First-principles data

Crystal; Space group; System; Method; Remark; ΔE_f [eV]
Ba4ScNb3O12; Im-3m; neutral Nb vacancy, 40-atom cell, from the pure elements; PBEsol; -; 6.3
Ca6RuO8; I4/mmm, No. 139; neutral Ru-on-Ca antisite defect, 30-atom cell, from the pure elements; BEEF-vdW; doubtful: it includes the strain energy of another functional's geometry; 5.7
Mg4IrCu3; P4/mmm, No. 123; neutral vacant Ir site, 32-atom cell, from the pure elements; r2SCAN; -; 1.0
WMo5Al2; P-4m2; neutral W vacancy, 32-atom cell, from the pure elements; PBEsol; -; 3.4
Al7P6As; R3m, No. 160; neutral vacant Al site (site 7 of 7), 56-atom cell, from the pure elements; HSE06; doubtful: it includes the strain energy of another functional's geometry; 5.7
Ir2CoAl4; R-3m, No. 166; neutral Ir-on-Al antisite defect (13-fold site), 28-atom cell, from the pure elements; r2SCAN+rVV10; -; 2.5
ZrPtSSe3; Pm, No. 6; neutral S-on-Pt antisite defect, 24-atom cell, from the pure elements; LAK; doubtful: it includes the strain energy of another functional's geometry; 3.1
Hf3Ti3Ge2Si; P31m, No. 157; neutral Hf-on-Ti antisite defect, 27-atom cell, from the pure elements; LDA; doubtful: it includes the strain energy of another functional's geometry; 0.2
Ta5WAl2C4; P-3m1, No. 164; neutral Ta-on-Al antisite defect, 48-atom cell, from the pure elements; HSE06; doubtful: it includes the strain energy of another functional's geometry; 0.8
Sc6RhTe2; P31m, No. 157; neutral Rh-on-Sc antisite defect (14-fold site), 27-atom cell, from the pure elements; r2SCAN+SOC; doubtful: it includes the strain energy of another functional's geometry; 0.1
ordered CaAu2In0.5Al1.5; P-4m2, No. 115; neutral In-on-Au antisite defect (site 1 of 3), 30-atom cell, from the pure elements; r2SCAN+SOC; doubtful: it includes the strain energy of another functional's geometry; 0.9
Zr3IrRh2Zn3; P31m; neutral Rh vacancy, 27-atom cell, from the pure elements; r2SCAN; -; 2.6
CsAuCdSe2; C2/m, No. 12; neutral vacant Cd site, 30-atom cell, from the pure elements; HSE06; doubtful: it includes the strain energy of another functional's geometry; 3.6
In3Ga3As2Sb4; P3m1, No. 156; neutral native In interstitial, 36-atom cell, from the pure elements; AM05; doubtful: it includes the strain energy of another functional's geometry; 1.3
Zn2Ga; I4/mmm, No. 139; neutral N interstitial, 27-atom cell, Ga-rich; SevenNet-0 (machine-learned potential); -; 1.5
RbLuO2; P6_3/mmc, No. 194; neutral vacant Lu site, 32-atom cell, from the pure elements; r2SCAN; -; 13.2
ScZnCrO4; Imma, No. 74; neutral vacant Zn site, 28-atom cell, from the pure elements; r2SCAN; -; 4.7
TaNb2WSe8; Imm2, No. 44; neutral vacant Se site (site 2 of 4), 24-atom cell, from the pure elements; rVV10; doubtful: the cell's symmetry or starting geometry may have kept it from a lower structure; 2.2
Ge7Si5; Pm, No. 6; neutral vacant Si site (site 4 of 5), 24-atom cell, Ge-rich; MS2; doubtful: it includes the strain energy of another functional's geometry; 2.8
MgMnAu14; P4/mmm, No. 123; neutral vacant Au site (site 2 of 5), 32-atom cell, from the pure elements; r2SCAN+rVV10; doubtful: it includes the strain energy of another functional's geometry; 0.7
BeZnS2; Pna2_1, No. 33; neutral Cu interstitial, 32-atom cell, from the pure elements; r2SCAN; -; 3.8
Fe6CoPtNi4; Cm, No. 8; neutral vacant Fe site (site 3 of 6), 36-atom cell, from the pure elements; MACE-MPA-0 (machine-learned potential); -; 1.6
CaLa4Ag5; P4/mmm; neutral Ca-on-La antisite (site 1 of 2), 40-atom cell, from the pure elements; r2SCAN; -; 0.0
La4PdNi; P4/mcc, No. 124; neutral native La interstitial, 24-atom cell, from the pure elements; r2SCAN; doubtful: it includes the strain energy of another functional's geometry; 1.7